Relaxed structures from a DFT study of the reaction SiCl4* → SiCl3* + Cl* on Co/Si-terminated CoSi(100) precovered with 6.8 Cl per nm²

They can include metastable forms and reference structures, such as a clean host or a free molecule. Learned potentials proposed many of the starting structures, and made any amorphous part.

A slab (Cl8Co48Si48), relaxed in rev-vdW-DF2 with the first 48 atoms held:
104
Lattice="12.4992 0 0 -3.1248 9.3744 0 0 0 25" pbc="T T F"
Co 0 2.219 6
Co 6.25 2.219 6
Co 3.125 5.344 6
Co 9.374 5.344 6
Co 0 8.469 6
Co 6.25 8.469 6
Si 0.983 0 6.055
Si 7.232 0 6.055
Si 4.107 3.125 6.055
Si 10.357 3.125 6.055
Si 0.983 6.25 6.055
Si 7.232 6.25 6.055
Si 4.687 0.58 6.874
Si 10.937 0.58 6.874
Co 2.468 1.562 6.929
Co 8.718 1.562 6.929
Si 1.562 3.704 6.874
Si 7.812 3.704 6.874
Co -0.657 4.687 6.929
Co 5.593 4.687 6.929
Si -1.562 6.829 6.874
Si 4.687 6.829 6.874
Co 2.468 7.812 6.929
Co 8.718 7.812 6.929
Co 4.687 2.468 8.21
Co 10.937 2.468 8.21
Co 1.562 5.593 8.21
Co 7.812 5.593 8.21
Co -1.562 8.718 8.21
Co 4.687 8.718 8.21
Si 0.58 1.562 8.264
Si 6.829 1.562 8.264
Si 3.704 4.687 8.264
Si 9.954 4.687 8.264
Si 0.58 7.812 8.264
Si 6.829 7.812 8.264
Co 5.344 0 9.139
Co 11.594 0 9.139
Si 3.125 0.983 9.084
Si 9.374 0.983 9.084
Co 2.219 3.125 9.139
Co 8.469 3.125 9.139
Si 0 4.107 9.084
Si 6.25 4.107 9.084
Co -0.906 6.25 9.139
Co 5.344 6.25 9.139
Si 3.125 7.232 9.084
Si 9.374 7.232 9.084
Co 0.013 2.226 10.417
Co 6.258 2.215 10.439
Co 3.146 5.335 10.411
Co 9.383 5.34 10.418
Co 0.02 8.466 10.409
Co 6.267 8.485 10.406
Si 7.24 0.017 10.482
Si 4.125 3.111 10.508
Si 10.353 3.114 10.509
Si 0.994 6.231 10.468
Si 7.23 6.225 10.485
Si -2.141 9.369 10.466
Si 4.707 0.545 11.324
Si 10.956 0.568 11.324
Co 2.48 1.542 11.318
Si 1.577 3.67 11.329
Co -0.639 4.668 11.32
Co 5.604 4.671 11.316
Si -1.543 6.785 11.302
Si 4.71 6.81 11.293
Co 2.475 7.768 11.319
Co 8.726 7.76 11.319
Co 8.773 1.544 11.358
Si 7.762 3.666 11.392
Co -1.553 8.682 12.539
Co 4.697 8.726 12.543
Co 11.012 2.49 12.641
Co 1.612 5.581 12.566
Co 7.878 5.609 12.601
Co 4.68 2.399 12.663
Si 3.74 4.66 12.746
Si 0.562 7.747 12.746
Si 6.809 7.855 12.728
Si 0.598 1.5 12.777
Si 6.879 1.512 12.778
Si 9.991 4.651 12.786
Co 5.371 6.221 13.432
Co 8.498 9.282 13.404
Si 3.145 0.827 13.473
Co 2.228 2.985 13.497
Co 8.532 3.048 13.47
Co -0.875 6.116 13.532
Si 3.253 7.129 13.503
Si 9.483 7.123 13.53
Co 2.167 9.266 13.465
Si 0.089 4.039 13.555
Si 9.522 0.934 13.723
Si 6.81 4.595 14.319
Cl 5.296 3.057 14.884
Cl 2.541 7.991 15.408
Cl 8.822 8.059 15.399
Cl 1.164 3.388 15.458
Cl 8.965 0.456 15.711
Cl 8.337 3.781 15.688
Cl 5.875 6.101 15.694
Cl -0.76 6.323 15.677
